Computed values

Task: estimate the r²SCAN result for monoclinic Co2 Dy3 Ge4 (C2/m, No. 12).
Answer: mean Bader charge (Dy) 1.51 e, mean Bader charge (Co) -0.36 e and mean Bader charge (Ge) -0.95 e

Q: What does r²SCAN+U give for orthorhombic Mo1 O5 Y2 (Pnma, No. 62)?
A: The effective density of valence states at 300 K is 1.4e+20 per cm³, the distance to the next valence band of its spin is 0.00 eV and the distance to the valence top of the other spin is 1.66 eV.

Q: What does r²SCAN+rVV10 give for monoclinic C13H17N3O (P21, No. 4)?
A: The field gradient Vzz (O) is -18.9 ×10²¹ V/m², the field gradient's asymmetry (O) is 0.83, the quadrupole coupling size (O) is 11.7 MHz and the highest NQR line (O) is 3.19 MHz.

Task: estimate the r²SCAN+SOC result for monoclinic In2 Te3 (Cc, No. 9).
Answer: valence spin splitting 17 meV, valence spin splitting coefficient α 0.40 eV Å, conduction spin splitting 0.00 meV and conduction spin splitting coefficient α 0.10 eV Å

Q: What does r²SCAN+rVV10 give for C6H20N4Si (P-1)?
A: The distance to the next valence band is 0.15 eV.

Q: What does r²SCAN give for monoclinic Cd2 Cs3 K1 Sn2 (Pm, No. 6)?
A: The mean Bader charge (Cs) is 0.66 e, the mean Bader charge (K) is 0.75 e, the mean Bader charge (Cd) is -0.29 e and the mean Bader charge (Sn) is -1.08 e.

Q: What does r²SCAN give for trigonal Ni6 Sc2 Si1 (P-3m1, No. 164)?
A: The states at the Fermi level per eV per atom of its element (Sc 3d) is 0.30, the states at the Fermi level per eV per atom of its element (Ni 3d) is 0.42 and the states at the Fermi level per eV per atom of its element (Si 3p) is 0.25.

Task: estimate the r²SCAN result for orthorhombic La2 Rh3 Sn5 (Cmc21, No. 36).
Answer: resistivity times mean free path along worst axis 77.7 ×10⁻¹⁶ Ω m²

Q: What does r²SCAN give for tetragonal Ag4 P8 Si1 (I41/a, No. 88)?
A: The volume is 18.9 Å³ per atom.

Q: What does r²SCAN give for orthorhombic Fe1 Y1 (Cmcm, No. 63)?
A: The field gradient Vzz (Y) is -2.48 ×10²¹ V/m², the field gradient's asymmetry (Y) is 0.35, the field gradient Vzz (Fe) is 7.19 ×10²¹ V/m² and the field gradient's asymmetry (Fe) is 0.03.

Task: estimate the r²SCAN result for BaNiIn6 (P4/mmm).
Answer: interband ε2 (3 eV) 15 and interband ε2 (5 eV) 4.3

Task: estimate the r²SCAN result for tetragonal Ba1 Cu2 O5 Y1 (P4/mmm, No. 123).
Answer: mean Bader basin volume (Ba) 21.2 Å³, mean Bader basin volume (Y) 11.9 Å³, mean Bader basin volume (Cu) 9.1 Å³ and mean Bader basin volume (O) 12.0 Å³

Q: What does r²SCAN give for orthorhombic Ir1 Mo1 Pt1 V1 (Pmmm, No. 47)?
A: The volume is 14.4 Å³ per atom.

Q: What does r²SCAN give for tetragonal Mg1 Rh1 Sc1 (I4mm, No. 107)?
A: The mean Bader charge (Sc) is 1.39 e, the mean Bader charge (Mg) is 1.29 e and the mean Bader charge (Rh) is -2.68 e.

Task: estimate the r²SCAN+rVV10 result for monoclinic Bi1 La1 Na2 Te4 (P2/m, No. 10).
Answer: volume 33.2 Å³ per atom

Task: estimate the r²SCAN+rVV10 result for monoclinic Co1 Pt1 Te4 (P2/m, No. 10).
Answer: mean Bader charge (Co) 0.14 e, mean Bader charge (Pt) -0.47 e and mean Bader charge (Te) 0.08 e